CoPdSi (space group P4/nmm), Ge substituting for Si, 1 in 8 | HSE06 | density of states within about 0.4 eV of the Fermi level: 0.408 states/eV per atom
La2RhSi3 (space group P6/mmm), neutral La-on-Rh antisite, 24-atom host supercell | r²SCAN+SOC | density of states within about 0.4 eV of the Fermi level: 0.442 states/eV per atom
Ti2PtNiAl2 (space group P-6m2), neutral Al-on-Pt antisite, 36-atom host supercell | r²SCAN+SOC | density of states within about 0.4 eV of the Fermi level: 0.726 states/eV per atom
Ca3PtZn8 (space group R-3m) | PBEsol | density of states within about 0.4 eV of the Fermi level: 0.422 states/eV per atom
γ′-TiCo3, Li substituting for Co, 1/24 substitution | PBEsol | density of states within about 0.4 eV of the Fermi level: 1.162 states/eV per atom | spin polarisation near the Fermi level: -46.23 % | net spin moment of the cell: 17.79 μB | largest spin moment on one atom: 1.040 μB
Ni5Cu3In4 (space group P3m1), Pt substituting for Cu (next to 5 In and 9 Ni), 1/9 substitution | GAM | density of states within about 0.4 eV of the Fermi level: 0.575 states/eV per atom
ZrNi4P2 (space group P42/mnm) | LDA (remark: doubtful: the average over energy may be far from the value at the Fermi level itself, and can even change the other way) | density of states within about 0.4 eV of the Fermi level: 0.707 states/eV per atom
Ba3ScBi2O9 (space group P-3m1), Sb substituting for Bi, 1 in 4 | SCAN | density of states within about 0.4 eV of the Fermi level: 0.113 states/eV per atom
Yb2CdS4 (space group I41/amd), neutral Cd vacancy, 28-atom cell | SCAN+rVV10 | density of states within about 0.4 eV of the Fermi level: 0.398 states/eV per atom
CaScPt2Al (space group I-4m2) | TASK | density of states within about 0.4 eV of the Fermi level: 0.478 states/eV per atom
IrRh4Al5 (space group P4/mmm), neutral Rh vacancy (site 1 of 2), 40-atom cell | PBEsol | density of states within about 0.4 eV of the Fermi level: 0.280 states/eV per atom
HfFeGe (space group P4/nmm), neutral Hf interstitial, 24-atom cell | PBEsol (remark: doubtful: the average over energy may be far from the value at the Fermi level itself, and can even change the other way) | density of states within about 0.4 eV of the Fermi level: 0.709 states/eV per atom
Mg2NiCu (space group Fm-3m), Au substituting for Cu, 1/8 substitution | r²SCAN | density of states within about 0.4 eV of the Fermi level: 0.427 states/eV per atom
WRh3 (space group P63/mmc), Zn substituting for Rh, 1/18 substitution | BLYP | density of states within about 0.4 eV of the Fermi level: 0.702 states/eV per atom
Nb2MoRu (space group P4/mmm), neutral Ru-on-Mo antisite, 32-atom host supercell | HSE06 | density of states within about 0.4 eV of the Fermi level: 0.370 states/eV per atom
LaYAuSi3 (space group Fmmm), Cd substituting for Au, 1/4 substitution | vdW-DF-C09 | density of states within about 0.4 eV of the Fermi level: 0.353 states/eV per atom
CaZnIn5 (space group P4/mmm), Pb substituting for In (12-fold site), 1 in 20 | HSE06 | density of states within about 0.4 eV of the Fermi level: 0.356 states/eV per atom
L12 CrPt3, Hf substituting for Cr, 1/8 substitution | r²SCAN-L | density of states within about 0.4 eV of the Fermi level: 1.041 states/eV per atom | spin polarisation near the Fermi level: 50.98 % | net spin moment of the cell: 19.97 μB | largest spin moment on one atom: 2.982 μB
TaW3Se8 (space group Imm2) | GFN1-xTB (tight binding) | density of states within about 0.4 eV of the Fermi level: 0.443 states/eV per atom
NaLiRu2O6 (space group C2) | PBEsol | density of states within about 0.4 eV of the Fermi level: 0.470 states/eV per atom
WV2O6 (space group P42/mnm), Cd substituting for W, 1/4 substitution | MS-B86bl | density of states within about 0.4 eV of the Fermi level: 0.306 states/eV per atom | spin polarisation near the Fermi level: 93.11 % | net spin moment of the cell: 12 μB | largest spin moment on one atom: 1.632 μB
MoNiAl10 (space group R-3), Rh substituting for Ni, 1/4 substitution | HSE06 | density of states within about 0.4 eV of the Fermi level: 0.376 states/eV per atom
ordered Ge0.5Si5.5C (space group Cm) | r²SCAN | density of states within about 0.4 eV of the Fermi level: 0.043 states/eV per atom
CaMgAu2 (space group P4/mmm), neutral Mg vacancy defect, 32-atom host supercell | SG4 | density of states within about 0.4 eV of the Fermi level: 0.401 states/eV per atom